r2SCAN meta-GGA run on monoclinic Ba3Hg2Rh2 (space group No. 12) finished: V_zz at the Hg nucleus = -32.8 ×10²¹ V/m², (V_xx − V_yy)/V_zz at the Hg site = 0.49, magnitude of the Hg quadrupole coupling constant = 307 MHz, highest Hg NQR frequency = 159 MHz
r2SCAN with HSE06 band edges run on monoclinic O3PbTi (space group No. 15), niobium replacing titanium (NbTi), 4e site, x = 0, y = 0.7, z = 0.25, in the growth limit that most favours the defect finished: formation energy at the VBM for charge state +1 = -2.02 eV, formation energy at the VBM for charge state 0 = 1.26 eV, formation energy at the VBM for charge state -1 = 5.02 eV
HSE06 hybrid DFT run on monoclinic Br7Cs2Ge2Rb (space group No. 12), interstitial hydrogen (H_i) (remark: further charges may be stable) finished: (+1/-1) defect level above the top of the valence band = 0.55 eV, (+1/-1) defect level below the bottom of the conduction band = 1.22 eV
r2SCAN meta-GGA run on monoclinic AuCa8Zn2 (space group No. 12) finished: formation energy from the elements = -0.24 eV/atom
r2SCAN with HSE06 band edges run on monoclinic Li4O5Se (space group No. 15), interstitial oxygen (O_i), growth conditions giving the lowest defect formation energy (remark: further charges may be stable) finished: formation energy at the VBM for charge state +2 = 0.85 eV, formation energy at the VBM for charge state +1 = 1.22 eV
r2SCAN+rVV10 run on monoclinic C4Cl2F6N4PS4 (space group No. 15) finished: calculated E_g (direct) = 0.40 eV
r2SCAN meta-GGA run on ScHf2AuN (space group P4/mmm) finished: V_zz at the Hf nucleus = -34.4 ×10²¹ V/m², (V_xx − V_yy)/V_zz at the Hf site = 0.28
HSE06 hybrid DFT run on alpha-quartz O2Si (space group No. 154), aluminum-aluminum pair (AlSi–AlSi) (remark: the host may rearrange around Al_Si–Al_Si(+1); shallow levels aren't counted) finished: highest stable q = 1 e
HSE06 + spin-orbit coupling run on tetragonal As4Be2GeSn (space group No. 82) finished: S_undoped(600 K) = 6 μV K⁻¹
HSE06 hybrid DFT run on ZrSiO4 (space group I41/amd), F on O's site next to F on O's site finished: association energy (F_O[+1] + F_O[+1] ⇌ (F_O–F_O)[+2], energy released on pairing) = -0.25 eV
r2SCAN with HSE06 band edges run on orthorhombic NbO4Sb (space group No. 33), antimony antisite on the niobium site (SbNb), growth conditions giving the lowest defect formation energy (remark: further charges may be stable) finished: ΔH_f (E_F = E_VBM + E_g/2) = 0.10 eV
r2SCAN+U run on Sr2Co0.5Ca0.5WO6 (space group No. 2), substitutionally disordered alloy finished: enthalpy of mixing = 6.3 meV/atom, symmetric Margules parameter W = 0.252 eV per shared site, net spin moment m_s = 0.00 μ_B/atom
HSE06 + spin-orbit coupling run on rhombohedral As2S4Sn3Te2 (space group No. 166), holes in the valence band finished: thermoelectric power (TEP) at 300 K with doping of 1e+21 per cubic centimetre = 35 μV K⁻¹
r2SCAN + spin-orbit coupling run on GdSiO (space group R-3m) finished: m_orb(Gd) for M ∥ [0.50 1 0.60] = 0.023 μ_B, Gd orbital moment for magnetization along the a axis = 0.019 μ_B
r2SCAN meta-GGA run on tetragonal AuIn5Sr (space group No. 123) finished: magnitude of the Au quadrupole coupling constant = 22.5 MHz, highest Au NQR frequency = 11.3 MHz
r2SCAN meta-GGA run on trigonal Ba3O9Sc2Zr (space group No. 164) finished: spin stiffness D = 826 meV Å², exchange stiffness parameter = 3.0 pJ/m